Computed values

Formula & System & Method & Remark & H2O surface density [H2O per nm²] \\
\hline
(010) surface of θ (C2/m) Al2O3 & Δμ_H2O = -1.5 eV relative to a free H2O molecule at 0 K, lowest-energy termination found & r2SCAN+rVV10 & not checked against measurements & 4.7 \\
(110) surface of rock salt (Fm-3m) GaN & Δμ_H2O = -1.5 eV relative to a free H2O molecule at 0 K, lowest-energy termination found & r2SCAN+rVV10 & not checked against measurements & 9.9 \\